formula  symmetry  method  remark  formation energy [eV per atom]
Hf1 Pt1 S2  R3̄m  DFT-HSE06  -  -0.99
Ca2 Cs1 O5 Ta1  Immm  DFT (LDA)  doubtful: it includes the strain energy of another functional's geometry  -3.15
Nb1 Te8 V1 W2  Imm2  r²SCAN+rVV10  -  -0.27
Cu2 Ga1 Zr1  P6₃/mmc  DFT-PBEsol  -  -0.37
Ba3Cu2Cd2As4  P-3m1  DFT-PBEsol  -  -0.70
Ni1 O3 Sr1  P6₃mc  DFT-HSE06  -  -1.73
Al3 Cd3 O1 S2 Sb3  Cm  DFT-HSE06  -  -0.64
Au2 Mg1 Ta1  I4/mmm  DFT-r2SCAN  -  -0.14